DFT results

## SiH<sub>4</sub> adsorbed at the bare (001) face of monoclinic ZrO<sub>2</sub>, non-dissociative adsorption, θ = 0.93 nm⁻²
ωB97M-V//r2SCAN+rVV10 results
remark: not checked against measurements; the surface is metastable, as it has a lower form; at best metastable, as a reacted form is lower in r2SCAN+rVV10; a bond of the surface opens
adsorption energy (negative if bound): -1.52 eV

## hydroxylated (0001) surface of α-Al<sub>2</sub>O<sub>3</sub> at a bridging OH coverage of 15.3 nm⁻², band of the bend of CH bonded to two C (mixed with the bend of CH bonded to two C and Hf; the 7th highest in wavenumber of 7 such; 2 modes per cell) at the reacting site after the step O-H* + Hf(MeCp)2Me(OMe) → O-Hf(MeCp)2(OMe)* + CH4, slab model with a cell area of 1.4 nm²
PBEsol results
remark: not checked against measurements; the product may have lower forms
infrared intensity (per cell, field normal to the surface): 21 km/mol

## CH<sub>3</sub>OH* dissociation to CH<sub>2</sub>OH* + H* over the Ru/Si-terminated CsCl-type RuSi(110) slab
rev-vdW-DF2 results
remark: not checked against measurements
reaction energy (each species adsorbed separately): 0.52 eV

## perovskite SrTiO3 with 4 Ca for Sr in 8 formula units, one quasi-random cell, (111) film at 0% biaxial strain, space group P1, pseudocubic axes a ≤ b ≤ c, single domain at 0 K and fixed strain
LDA results
remark: the same calculation in r2SCAN+rVV10 missed its lab check; the perovskite cell's tilts and polarity may come from its cation order; a very soft mode makes the permittivity uncertain normal to the film; the cell is polar, so this may be a frozen ferroelectric's response; omits the quantum motion that keeps real SrTiO3 non-polar
lowest principal static permittivity: 46.3
middle principal static permittivity: 125
highest principal static permittivity: 660

## a 6-atom Mo cluster on Ti(0001), lowest flat-lying form
PBEsol results
remark: the program warned about an electronic state; the slab's magnetism may be an artefact
shortest Mo-Mo distance within the cluster: 2.44 Å
shortest distance to a surface Ti atom: 2.34 Å
net Hirshfeld spin moment on the cluster: 0.0 μB
adhesion energy against the free cluster frozen in this shape (positive if bound): 22.48 eV

## unmodified HfO<sub>2</sub>(-111) in the monoclinic phase, ordered monolayer of the carboxylic acid C11H5F17O2 (R-COOH → RCOO* + H*, R = 1H,1H,2H,2H-perfluorodecyl, H* on a surface anion), surface density 2.29 molecules per nm², 1 in each cell
rev-vdW-DF2 results
remark: this kind of calculation missed its lab check; such tilts were far too large
tilt of the tails from the surface normal: 56 degrees

## acid dissociation [Mn(OH)<sub>3</sub>(H<sub>2</sub>O)]⁻ ⇌ [Mn(OH)<sub>4</sub>]²⁻ + H⁺ in aqueous solution
ωB97M-V/C-PCM//B3LYP-D4 with no outer waters and a literature proton hydration energy results
remark: the same calculation in ωB97M-V/SMD missed its lab check
pKa at 25 °C: 18.6

## gaseous RuO2F2, name: difluorodioxoruthenium
B2GP-PLYP-D3(BJ)//ωB97X-D3(BJ) results
electronic energy of the triplet relative to the singlet: 0.64 eV

## He + Ge system (two neutral atoms in free space), most stable electronic state found, E = 0 for the dissociated atoms
scalar-relativistic Hartree-Fock results
remark: not checked against measurements
interaction energy (1.3 Å apart): 3.705 eV
interaction energy (1.4 Å apart): 2.562 eV
interaction energy (1.5 Å apart): 1.813 eV
interaction energy (1.6 Å apart): 1.306 eV
interaction energy (1.8 Å apart): 0.699 eV
interaction energy (2 Å apart): 0.377 eV

## gas-phase reaction MoO(NMe2)4 → MoO(NMe2)3 + NMe2
a collision-limit estimate on CCSD(T)//PBE0-D3(BJ) results
remark: not checked against measurements
log10 of an upper bound on the high-pressure rate constant in s⁻¹ (200 °C): 2.6
log10 of an upper bound on the high-pressure rate constant in s⁻¹ (300 °C): 5.6
log10 of an upper bound on the high-pressure rate constant in s⁻¹ (400 °C): 7.7

## Ge, Sn–vacancy pair, total magnetic moment 1 μB for q = -1 and 0 μB for q = -2
HSE06 results
remark: it has rearranged away from the named sites; depends on the cell's size; such values missed their lab check
emission width at 0 K (electron capture at charge -1): 0.05 eV
emission width at 0 K (hole capture at charge -2): 0.04 eV

## 1.3×10²¹ cm⁻³ Ga-doped SiC (polytype 4H, P63mc, Si-site dopant fraction 2.78%), dopants: neutral and periodic, site: hexagonal, neighbors: 4 C, lattice: undoped r2SCAN, site symmetry: 3m, SOC: off
TASK on r2SCAN geometries results
remark: not checked against measurements; another form is close in energy, and other methods may prefer it
Fermi level below the valence band edge (undoped host with as many holes in rigid bands): 0.204 eV
density of states at the Fermi level (undoped host with as many holes in rigid bands): 9.8e+21 per eV per cm³

## the gas-phase reaction Ga(SiH3)Cl2 → Ga(SiH3)Cl + Cl
a collision-limit estimate on CCSD(T)//PBE0-D3(BJ) results
remark: not checked against measurements
log10 of an upper bound on the high-pressure rate constant in s⁻¹ (200 °C): -29.2
log10 of an upper bound on the high-pressure rate constant in s⁻¹ (300 °C): -21.2
log10 of an upper bound on the high-pressure rate constant in s⁻¹ (400 °C): -15.6

## gaseous Nb(O)Me, name: methyloxoniobium
binary-encounter-Bethe (BEB) theory on Hartree-Fock orbitals with an ωB97M-V threshold results
remark: not checked against measurements; Hartree-Fock's electronic state may differ from DFT's
electron-impact ionization rate coefficient (Maxwellian electrons, kT = 2 eV): 6e-16 m³/s
electron-impact ionization rate coefficient (Maxwellian electrons, kT = 3 eV): 3.4e-15 m³/s
electron-impact ionization rate coefficient (Maxwellian electrons, kT = 5 eV): 1.7e-14 m³/s
electron-impact ionization rate coefficient (Maxwellian electrons, kT = 10 eV): 7.5e-14 m³/s

## NH<sub>2</sub>/NH-terminated amorphous Si<sub>3</sub>N<sub>4</sub> (4.3 NH<sub>2</sub>/nm², 4.3 NH/nm²), phenol adsorbed, 1.16 nm² surface unit cell, gas-phase pressure of 10 Pa
transition-state theory on optB88-vdW//r2SCAN+rVV10 results
remark: not checked against measurements; one patch of a glass that a learned potential made; the slab has a lower form
log10 of the equilibrium fractional coverage by the intact molecule, ignoring reactions (250 °C): -3.1

## WF<sub>6</sub>(s), molecular solid crystallizing in Pnma with 4 formula units in the primitive cell
r2SCAN-D4//rev-vdW-DF2 results
remark: the same calculation in rev-vdW-DF2 missed its lab check on differences between like compounds; melting and decomposition are ignored; the volume may be wrong, to judge by measurements
log10 of the vapor pressure in Pa (-150 °C): -3.9
log10 of the vapor pressure in Pa (-100 °C): 1.1
log10 of the vapor pressure in Pa (-50 °C): 3.8
log10 of the vapor pressure in Pa (25 °C): 6.2
sublimation temperature at a vapor pressure of 1 Torr: 189 K